Computed values

According to HISS, O_i near the SiO<sub>2</sub>/Si<sub>0.75</sub>Ge<sub>0.25</sub>(110) interface, Si<sub>0.75</sub>Ge<sub>0.25</sub> strained to Si (0.3 Å into the Si0.75Ge0.25 from interface 1, bonded to 2 Si at charge 0, bonded to 2 Si at charge -2) (remark: one site in one model; shallow levels aren't counted) has a charge state stable throughout the band gap of Si<sub>0.75</sub>Ge<sub>0.25</sub> of 0.00 e.